LiTaSe3 (space group R3c) by DFT (PBEsol) (remark: without LO-TO splitting) -> top optical phonon 311 cm-1
Ta₆PdAu (space group P4/mmm) by PET-OMAD-S (machine-learned potential) (remark: without LO-TO splitting) -> top optical phonon 183 cm-1
C₂₂H₁₄N₂ (space group P2₁/c), under 1 GPa by rVV10 (remark: without LO-TO splitting) -> top optical phonon 3430 cm-1
B₄N₂PBi (space group Cm) by PET-OMat-S (machine-learned potential) (remark: without LO-TO splitting) -> top optical phonon 1225 cm-1